Crystal; Space group; Case; Functional; Remark; Result
bare monoclinic HfO2(-111); -; ligand transfer O* + BF3 → O-BF2* + F*, which hands F to a top Hf atom (originally bonded to 6 O), 1.31 nm² cell; r2SCAN+rVV10; -; "d(F–Hf) of the new bond in the product 1.94 Å; d(B–O) of the new bond in the product 1.33 Å"
the reaction SiI2N(CH3)2* → N(CH3)2* + SiI2* on Si-terminated TaSi2(10-12); -; -; r2SCAN+rVV10//rev-vdW-DF2; the same calculation in rev-vdW-DF2 missed its lab check; activation barrier relative to the adsorbed reactant 0.69 eV
HF adsorbed on AlN(0001), with three F for every four top Al atoms; -; coverage 1.00 per nm², intact; r2SCAN+rVV10; "partly dissociated, with a bond stretched by over 18%; the slab has an unscreened polarization field; a bond of the surface opens"; "adsorption-induced deformation energy of the surface 0.77 eV; adsorbate deformation energy 1.02 eV; interaction energy between the distorted adsorbate and distorted surface -3.49 eV; dispersion component of the adsorption energy from the nonlocal correlation functional -0.08 eV; change in zero-point energy upon adsorption 0.04 eV; highest normal-mode wavenumber of the adsorbate in the harmonic approximation 1395 1/cm"
platinum (Pt); Fm3̄m, No. 225; Pt-site Cu at the (111) ISF; r²SCAN; this method missed its lab check; Δγ per 1% of sites (dilute random solution estimate) -2.7 mJ/m²